r2SCAN predicts that LiScRhSb in F4̄3m has a bulk modulus B of 117 GPa.
r2SCAN+U predicts that Y₂FeMoO₆ in P2₁/c has a bulk modulus B of 174 GPa.
r2SCAN+rVV10 predicts that OsTe₂Cl₁₂ in P1̄ has a bulk modulus B of 15 GPa.
r2SCAN+U predicts that V₃Si₂O₇ in C2/m has a bulk modulus B of 81 GPa.
r2SCAN+U predicts that LuFe₂CrO₆ in P1 has a bulk modulus B of 204 GPa.
r2SCAN gives LaCo2Ni3 in Pmma a bulk modulus B of 122 GPa.
r2SCAN+rVV10 predicts that antifluorite K2ReCl6 in Fm-3m has a bulk modulus B of 21 GPa. Measurements on it find a bulk modulus of 16.1 GPa.
r2SCAN predicts that Cs₂SiH₆ in Fm3̄m has a bulk modulus B of 17 GPa.
r2SCAN gives Hf₄Ir₃Cu in Pm a bulk modulus B of 176 GPa.
r2SCAN predicts that CaHg₃As₆O₁₈Br₂ in P1 has a bulk modulus B of 42 GPa.
r2SCAN predicts that Th₂ScP₂ON in R3m has a bulk modulus B of 126 GPa.
r2SCAN predicts that alpha-CsHF₂ has a bulk modulus B of 23 GPa.
r2SCAN+U predicts that CuCdO2 in I4/mcm has a bulk modulus B of 133 GPa.
r2SCAN+U gives CuNi₃O₄ in Cmmm a bulk modulus B of 195 GPa.
r2SCAN predicts that Cr₆Co₃NiSi₂C₂ in Ima2 has a bulk modulus B of 226 GPa.
r2SCAN gives NbRu6Ga5 in Cmmm a bulk modulus B of 234 GPa.
r2SCAN gives Co2MnAl in P4/mmm a bulk modulus B of 171 GPa.
r2SCAN predicts that CoTi₂N₂ in P4/nmm has a bulk modulus B of 260 GPa.
r2SCAN gives Ag₂MgZrO₄ in P2/m a bulk modulus B of 124 GPa.
r2SCAN+U gives CuMn3F8 in C2/m a bulk modulus B of 62 GPa.
r2SCAN gives Fe2Co2Ge in R-3m a bulk modulus B of 183 GPa.
r2SCAN+U predicts that paramelaconite (Cu₄O₃) has a bulk modulus B of 137 GPa.
PBEsol gives Zr₃V₂CrAs₃ in I4/mmm a bulk modulus B of 165 GPa.
r2SCAN gives BeAl2SiN4 in I-4 a bulk modulus B of 222 GPa.